First-principles data

formula, case, theory, remark, result
polar orthorhombic (Pca21) Hf0.5Zr0.5O2 with Y on 6.25% of the cation sites and compensating vacancies on 1.56% of the O sites, "(001) film at -2% biaxial strain, one quasi-random Hf15Zr15Y2O63 cell, uniform polarization reversal with oxygen crossing the cation planes, through Pbcm", HSE06 on r²SCAN+rVV10 geometries, -, theoretical band gap (at the transition state) 4.89 eV
bulk w-Al₀.₈₆Sc₀.₁₄N, "ordered alloy with zigzag chains of the rarer cation, stress-free", RPBE on r²SCAN+rVV10 geometries, not checked against measurements, theoretical band gap 3.53 eV
layered Ruddlesden-Popper perovskite Sr₄Ti₃O₁₀, "(001) film at -0.5% biaxial strain, space group Cmce", DFT-LDA, not checked against measurements, theoretical band gap 1.92 eV
"antipolar orthorhombic (Pbca) ZrO₂ doped with 6.25 cat.% Y, charge-compensated by oxygen vacancies on 1.56% of the O sites", "on a (001) polar-phase template at 0% epitaxial strain, in its own energetically favored orientation, one Zr₃₀Y₂O₆₃ quasirandom configuration", HSE06 on r²SCAN+rVV10 geometries, not checked against measurements, theoretical band gap (counting any defect levels) 4.93 eV